| Compound | Case | Theory | Remark | Result |
|---|---|---|---|---|
| clean (110) surface of GaP | etch step *Ga + *PH2 + HCl(g) → *Ga-Cl + PH3(g) (HCl turning PH2 into PH3; once the site has reacted with 2 HCl), cell area 1.25 nm² | transition-state theory on r2SCAN+rVV10 | not checked against measurements; a lower path may exist; the products lie above the transition state; the saddle may be that of another motion | log10 of the rate of crossing the barrier in s⁻¹ (from the gas at 1 Torr, per free site, 25 °C) -3.8; log10 of the rate of crossing the barrier in s⁻¹ (from the gas at 1 Torr, per free site, 250 °C) -0.9; log10 of the rate of crossing the barrier in s⁻¹ (from the gas at 1 Torr, per free site, 600 °C) 0.8; log10 of the rate constant of crossing the barrier in s⁻¹ (from the adsorbed state, 25 °C) 1.2; log10 of the rate constant of crossing the barrier in s⁻¹ (from the adsorbed state, 250 °C) 6.3; log10 of the rate constant of crossing the barrier in s⁻¹ (from the adsorbed state, 600 °C) 9.1 |
| ZrO<sub>2</sub>(-111) (monoclinic, fluorinated surface, 18.0 F/nm²) | ligand transfer F* + Ga(CH3)3 → CH3* + GaF(CH3)2, which hands CH3 to a top Zr atom (originally bonded to 5 F and 3 O), cell area 1.33 nm² | transition-state theory on HSE06-D3(BJ)//r2SCAN+rVV10 | r2SCAN+rVV10 missed its lab check on barriers; a lower path may exist; the products lie above the transition state; the starting site has a lower form; the surface is metastable, as it has a lower form | log10 of the rate of crossing the barrier in s⁻¹ (from the gas at 1 Torr, per free site, 150 °C) -1.6; log10 of the rate of crossing the barrier in s⁻¹ (from the gas at 1 Torr, per free site, 250 °C) -1.4; log10 of the rate of crossing the barrier in s⁻¹ (from the gas at 1 Torr, per free site, 350 °C) -1.2; log10 of the rate constant of crossing the barrier in s⁻¹ (from the adsorbed state, 150 °C) 3.7; log10 of the rate constant of crossing the barrier in s⁻¹ (from the adsorbed state, 250 °C) 5.1; log10 of the rate constant of crossing the barrier in s⁻¹ (from the adsorbed state, 350 °C) 6.1 |
| clean Ge(001)-2×1 | reaction Si3H8(g) → SiH(SiH3)2* + H* (dissociative adsorption; SiH(SiH3)2 goes to the Sn atom and H to the Ge atom) at neighbouring atoms of two dimers in one row (bare Ge and bare Sn), 2.56 nm² cell | transition-state theory on rev-vdW-DF2//r2SCAN+rVV10 | r2SCAN+rVV10 missed its lab check on barriers; a state with two lone dangling bonds may have a lower, spin-polarized form | log10 of the rate of crossing the barrier in s⁻¹ (from the gas at 1 Torr, per free site, 300 °C) -0.2; log10 of the rate of crossing the barrier in s⁻¹ (from the gas at 1 Torr, per free site, 400 °C) -0.1; log10 of the rate of crossing the barrier in s⁻¹ (from the gas at 1 Torr, per free site, 500 °C) 0.0; log10 of the rate constant of crossing the barrier in s⁻¹ (from the adsorbed state, 300 °C) 7.3; log10 of the rate constant of crossing the barrier in s⁻¹ (from the adsorbed state, 400 °C) 8.1; log10 of the rate constant of crossing the barrier in s⁻¹ (from the adsorbed state, 500 °C) 8.7 |
| Si(100)-(2×1), with one H on each dimer atom | reaction Si-H* + AlMe3 → Si-Me* + AlHMe2 (ligand's swap with surface hydrogen), 1.18 nm² cell | transition-state theory on RPBE//r2SCAN+rVV10 | not checked against measurements | log10 of the rate of crossing the barrier in s⁻¹ (from the gas at 1 Torr, per free site, 100 °C) -20.3; log10 of the rate of crossing the barrier in s⁻¹ (from the gas at 1 Torr, per free site, 200 °C) -16.1; log10 of the rate of crossing the barrier in s⁻¹ (from the gas at 1 Torr, per free site, 300 °C) -13.3; log10 of the rate of crossing the barrier in s⁻¹ (from the gas at 1 Torr, per free site, 400 °C) -11.4 |
| low quartz SiO<sub>2</sub>(10-10) with 7.6 vicinal silanols per square nanometre | etch step (*O)3SiF + HF(g) → (*O)2SiF2 + *OH (HF breaking the Si-O back bond), in-plane cell area of 1.31 nm² | transition-state theory on HSE06-D3(BJ)//r2SCAN+rVV10 with a CCSD(T) cluster correction | r2SCAN+rVV10 missed its lab check on barriers; a lower path may exist | log10 of the rate of crossing the barrier in s⁻¹ (from the gas at 1 Torr, per free site, 25 °C) -21.5; log10 of the rate of crossing the barrier in s⁻¹ (from the gas at 1 Torr, per free site, 250 °C) -11.4; log10 of the rate of crossing the barrier in s⁻¹ (from the gas at 1 Torr, per free site, 600 °C) -5.9; log10 of the rate constant of crossing the barrier in s⁻¹ (from the adsorbed state, 25 °C) -21.3; log10 of the rate constant of crossing the barrier in s⁻¹ (from the adsorbed state, 250 °C) -6.9; log10 of the rate constant of crossing the barrier in s⁻¹ (from the adsorbed state, 600 °C) 0.8 |
| otherwise H-covered Ge(001)-2×1 | reaction SiF4(g) → SiF3* + F* (dissociative adsorption) at the two atoms of one dimer (bare Ge and bare Ge), 2.56 nm² cell | transition-state theory on rev-vdW-DF2//r2SCAN+rVV10 | r2SCAN+rVV10 missed its lab check on barriers | log10 of the rate of crossing the barrier in s⁻¹ (from the gas at 1 Torr, per free site, 300 °C) -3.2; log10 of the rate of crossing the barrier in s⁻¹ (from the gas at 1 Torr, per free site, 400 °C) -2.4; log10 of the rate of crossing the barrier in s⁻¹ (from the gas at 1 Torr, per free site, 500 °C) -1.9; log10 of the rate constant of crossing the barrier in s⁻¹ (from the adsorbed state, 300 °C) 5.2; log10 of the rate constant of crossing the barrier in s⁻¹ (from the adsorbed state, 400 °C) 6.1; log10 of the rate constant of crossing the barrier in s⁻¹ (from the adsorbed state, 500 °C) 6.8 |
| otherwise H-covered Ge0.875Sn0.125(001)-2×1, strained to the lattice of Ge (−1.9%) | reaction SiH2Cl2(g) → SiH2Cl* + Cl* (dissociative adsorption) at the two atoms of one dimer (bare Ge and bare Ge), 2.56 nm² cell | transition-state theory on rev-vdW-DF2//r2SCAN+rVV10 | r2SCAN+rVV10 missed its lab check on barriers; one random arrangement of the alloy | log10 of the rate of crossing the barrier in s⁻¹ (from the gas at 1 Torr, per free site, 300 °C) -0.8; log10 of the rate of crossing the barrier in s⁻¹ (from the gas at 1 Torr, per free site, 400 °C) -0.5; log10 of the rate of crossing the barrier in s⁻¹ (from the gas at 1 Torr, per free site, 500 °C) -0.2; log10 of the rate constant of crossing the barrier in s⁻¹ (from the adsorbed state, 300 °C) 6.8; log10 of the rate constant of crossing the barrier in s⁻¹ (from the adsorbed state, 400 °C) 7.5; log10 of the rate constant of crossing the barrier in s⁻¹ (from the adsorbed state, 500 °C) 8.0 |
| otherwise H-covered 3C-SiC(001)-2×1 | reaction H2(g) + Cl* → H* + HCl(g) (exchange with a surface group; the two bonds swap partners) at a surface Si atom, a neighbouring Si bears H, 1.52 nm² cell | transition-state theory on ωB97M-V//r2SCAN+rVV10 | not checked against measurements | log10 of the rate of crossing the barrier in s⁻¹ (from the gas at 1 Torr, per free site, 1100 °C) -4.1; log10 of the rate of crossing the barrier in s⁻¹ (from the gas at 1 Torr, per free site, 1350 °C) -2.8; log10 of the rate of crossing the barrier in s⁻¹ (from the gas at 1 Torr, per free site, 1600 °C) -1.8 |
| SnF4(001) | ligand transfer F* + BCl3 → Cl* + BFCl2, which hands Cl to a top Sn atom (originally bonded to 6 F; already with 2 Cl in place of as many F), 1.65 nm² cell | transition-state theory on RPBE//r2SCAN+rVV10 | r2SCAN+rVV10 missed its lab check on barriers; this method's largest rise lies between other states | log10 of the rate of crossing the barrier in s⁻¹ (from the gas at 1 Torr, per free site, 150 °C) -8.8; log10 of the rate of crossing the barrier in s⁻¹ (from the gas at 1 Torr, per free site, 250 °C) -7.1; log10 of the rate of crossing the barrier in s⁻¹ (from the gas at 1 Torr, per free site, 350 °C) -5.8 |
| amorphous Si3N4 with 4.3 NH2 and 4.3 NH per nm² | reaction NH2* + H2S → SH* + NH3 (surface group's replacement), simulation cell of area 1.16 nm² | transition-state theory on HSE06-D3(BJ)//r2SCAN+rVV10 | not checked against measurements; a higher saddle may lie on the way; its edge-sharing tetrahedra may be unusually reactive; one patch of a glass that a learned potential made | log10 of the rate of crossing the barrier in s⁻¹ (from the gas at 1 Torr, per free site, 100 °C) -5.0; log10 of the rate of crossing the barrier in s⁻¹ (from the gas at 1 Torr, per free site, 200 °C) -3.6; log10 of the rate of crossing the barrier in s⁻¹ (from the gas at 1 Torr, per free site, 300 °C) -2.7; log10 of the rate of crossing the barrier in s⁻¹ (from the gas at 1 Torr, per free site, 400 °C) -2.1; log10 of the rate constant of crossing the barrier in s⁻¹ (from the adsorbed state, 100 °C) -2.5; log10 of the rate constant of crossing the barrier in s⁻¹ (from the adsorbed state, 200 °C) 0.5 |
| hydroxylated monoclinic HfO2(-111), with 2.3 terminal OH and 2.3 bridging OH per nm² | reaction O-H* + SiH2Me2 → O-SiHMe2* + H2 (first ligand exchange), 1.31 nm² cell | transition-state theory on rev-vdW-DF2//r2SCAN+rVV10 | r2SCAN+rVV10 missed its lab check on barriers; a higher saddle may lie on the way; other bonds change too | log10 of the rate of crossing the barrier in s⁻¹ (from the gas at 1 Torr, per free site, 100 °C) -1.0; log10 of the rate of crossing the barrier in s⁻¹ (from the gas at 1 Torr, per free site, 200 °C) -0.6; log10 of the rate of crossing the barrier in s⁻¹ (from the gas at 1 Torr, per free site, 300 °C) -0.3; log10 of the rate of crossing the barrier in s⁻¹ (from the gas at 1 Torr, per free site, 400 °C) -0.1; log10 of the rate constant of crossing the barrier in s⁻¹ (from the adsorbed state, 100 °C) 3.1; log10 of the rate constant of crossing the barrier in s⁻¹ (from the adsorbed state, 200 °C) 5.1 |
| MgCl2(10-14) | ligand transfer Cl* + CF3COOH → CF3COO* + HCl, which hands CF3COO to a top Mg atom (originally bonded to 5 Cl), 1.56 nm² cell | transition-state theory on r2SCAN+rVV10 | this method missed its lab check on barriers; a lower path may exist; the products lie above the transition state | log10 of the rate of crossing the barrier in s⁻¹ (from the gas at 1 Torr, per free site, 250 °C) 4.1; log10 of the rate of crossing the barrier in s⁻¹ (from the gas at 1 Torr, per free site, 350 °C) 3.4; log10 of the rate constant of crossing the barrier in s⁻¹ (from the adsorbed state, 150 °C) 6.1; log10 of the rate constant of crossing the barrier in s⁻¹ (from the adsorbed state, 250 °C) 7.3; log10 of the rate constant of crossing the barrier in s⁻¹ (from the adsorbed state, 350 °C) 8.1 |